Calculated properties

When a (110) slab of CaAu2Cd5 [Immm] is calculated with DFT (r2SCAN), the electron work function is 3.4 eV.